Calculated properties

## monoclinic ZrO2 in P21/c, Ir on Zr's site, charge +1, spin 1, about C1 symmetry, nucleus: O with 1 Ir at 1.85 Å and 2 Zr at 2.18 to 2.27 Å, 1.85 Å from the atom with the most spin
HSE06 results
remark: the ground state is unsure
isotropic ¹⁷O hyperfine coupling a: -13.0 MHz
axial ¹⁷O hyperfine coupling b (A∥ = a + 2b): 13.1 MHz
quadrupole coupling eQVzz/h of ¹⁷O: -4.36 MHz
field-gradient asymmetry η: 0.14
net spin on the atom (in its Voronoi cell): 0.304 electrons
net s spin on the atom (in its PAW sphere): 0.005 electrons

## corundum (Al₂O₃), pair made of aluminum-site gallium and aluminum-site zirconium (GaAl–ZrAl), charge 0, spin 1/2, about C1 symmetry, nucleus: O with 3 Al at 1.82 to 1.94 Å and 1 Zr at 2.09 Å, 2.09 Å from the atom with the most spin
PBEsol on HSE06 geometries results
remark: this charge is never the stable one
isotropic ¹⁷O hyperfine coupling a: 2.19 MHz
axial ¹⁷O hyperfine coupling b (A∥ = a + 2b): -5.30 MHz
quadrupole coupling eQVzz/h of ¹⁷O: -2.60 MHz
net spin on the atom (in its Voronoi cell): 0.064 electrons

## alpha-quartz SiO2 in P3221, Ge on Si's site next to interstitial Cu, charge 0, spin 1/2, about C1 symmetry, nucleus: O with 1 Si at 1.60 Å and 1 Ge at 1.77 Å, 3.44 Å from the atom with the most spin
PBEsol on HSE06 geometries results
remark: this charge is never the stable one
isotropic ¹⁷O hyperfine coupling a: -26.2 MHz
axial ¹⁷O hyperfine coupling b (A∥ = a + 2b): -6.52 MHz
quadrupole coupling eQVzz/h of ¹⁷O: -5.80 MHz
net spin on the atom (in its Voronoi cell): 0.040 electrons

## rutile (TiO₂), titanium-site nickel (NiTi), charge +2, spin 1, about Cs symmetry, nucleus: O with 1 Ni at 1.85 Å and 2 Ti at 1.95 to 1.98 Å, 2.79 Å from the atom with the most spin, mean of 2 alike
r2SCAN on HSE06 geometries results
remark: a lower, rearranged state exists; the ground state is unsure; in a test radical the isotropic part was over 25% off the all-electron value
isotropic ¹⁷O hyperfine coupling a: 1.93 MHz
axial ¹⁷O hyperfine coupling b (A∥ = a + 2b): 2.22 MHz

## β-Ga2O3 in C2/m, Sr on Ga's site, charge +2, spin 3/2, on the Ga site with 6 O at a mean 2.00 Å, about Cs symmetry, nucleus: O with 2 Ga at 1.88 to 2.04 Å and 1 Sr at 2.39 Å, with the most spin, mean of 2 alike
r2SCAN on HSE06 geometries results
remark: a lower, rearranged state exists; a state with opposed spins is lower; the ground state is unsure; in a test radical the isotropic part was over 25% off the all-electron value
isotropic ¹⁷O hyperfine coupling a: -37.4 MHz
axial ¹⁷O hyperfine coupling b (A∥ = a + 2b): -27.8 MHz

## cubic Y₂O₃ in Ia3̄, #206, pair made of yttrium-site hafnium and oxygen-site nitrogen (HfY–NO), charge +1, spin 1/2, on the Y site with 6 O at a mean 2.28 Å, about C1 symmetry, nucleus: O with 4 Y at 2.24 to 2.32 Å, 3.04 Å from the atom with the most spin
HSE06 results
isotropic ¹⁷O hyperfine coupling a: -2.22 MHz
axial ¹⁷O hyperfine coupling b (A∥ = a + 2b): -2.15 MHz
quadrupole coupling eQVzz/h of ¹⁷O: -0.69 MHz
field-gradient asymmetry η: 0.17
net spin on the atom (in its Voronoi cell): 0.011 electrons
net p spin on the atom (in its PAW sphere): 0.010 electrons

## monoclinic HfO2 in P21/c, In on Hf's site next to Nb on Hf's site, charge -1, spin 1/2, about C1 symmetry, nucleus: O with 1 Nb at 1.94 Å, 1 Hf at 2.10 Å and 1 In at 2.13 Å, 1.94 Å from the atom with the most spin
HSE06 results
isotropic ¹⁷O hyperfine coupling a: 4.58 MHz
axial ¹⁷O hyperfine coupling b (A∥ = a + 2b): -4.35 MHz
net spin on the atom (in its Voronoi cell): 0.026 electrons
net s spin on the atom (in its PAW sphere): -0.001 electrons
net p spin on the atom (in its PAW sphere): -0.002 electrons

## rutile GeO2 in P42/mnm, Au on Ge's site, charge -1, spin 1, about D2h symmetry, nucleus: O with 2 Ge at 1.82 to 1.84 Å and 1 Au at 2.08 Å, 2.08 Å from the atom with the most spin, mean of 4 alike
PBEsol on HSE06 geometries results
isotropic ¹⁷O hyperfine coupling a: -40.5 MHz
axial ¹⁷O hyperfine coupling b (A∥ = a + 2b): -13.0 MHz
quadrupole coupling eQVzz/h of ¹⁷O: 8.23 MHz
net spin on the atom (in its Voronoi cell): 0.154 electrons

## ordered Hf₀.₅Zr₀.₅O₂ in Pc, #7, pair made of zirconium-site yttrium and interstitial hydrogen (Y_Zr–Hᵢ), polar orthorhombic phase, Hf and Zr in alternate (001) planes, charge -1, spin 1/2, about C1 symmetry, nucleus: O with 2 Hf at 2.13 to 2.28 Å and 2 Zr at 2.14 to 2.21 Å, 2.21 Å from the atom with the most spin
PBEsol on HSE06 geometries results
remark: this charge is never the stable one
isotropic ¹⁷O hyperfine coupling a: -7.94 MHz
axial ¹⁷O hyperfine coupling b (A∥ = a + 2b): -5.60 MHz
net spin on the atom (in its Voronoi cell): 0.051 electrons

## ZnO, technetium substituting for zinc, charge +3, spin 1, about C3v symmetry, nucleus: O with 3 Zn at 1.97 Å and 1 Tc at 2.11 Å, 2.11 Å from the atom with the most spin
r2SCAN on HSE06 geometries results
remark: in a test radical the isotropic part was over 25% off the all-electron value
isotropic ¹⁷O hyperfine coupling a: 0.70 MHz
axial ¹⁷O hyperfine coupling b (A∥ = a + 2b): 0.85 MHz

## hexagonal La2O3 in P-3m1, Y on La's site next to Y on La's site, charge -1, spin 1/2, about C1 symmetry, nucleus: O with 1 Y at 2.27 Å and 3 La at 2.33 to 2.46 Å, 4.62 Å from the atom with the most spin
PBEsol on HSE06 geometries results
remark: the defect's images may have set the spin's place
isotropic ¹⁷O hyperfine coupling a: -0.48 MHz
axial ¹⁷O hyperfine coupling b (A∥ = a + 2b): -2.47 MHz
quadrupole coupling eQVzz/h of ¹⁷O: 0.77 MHz
net spin on the atom (in its Voronoi cell): 0.047 electrons

## HfSiO4 in I41/amd, B on Si's site next to P on Si's site, charge +1, spin 1/2, about Cs symmetry, nucleus: O with 1 B at 1.46 Å and 2 Hf at 2.15 to 2.20 Å, 2.5 Å from the atom with the most spin, mean of 2 alike
DD-PBE0 on HSE06 geometries results
isotropic ¹⁷O hyperfine coupling a: -4.25 MHz
axial ¹⁷O hyperfine coupling b (A∥ = a + 2b): -7.10 MHz
quadrupole coupling eQVzz/h of ¹⁷O: -4.03 MHz
net spin on the atom (in its Voronoi cell): 0.038 electrons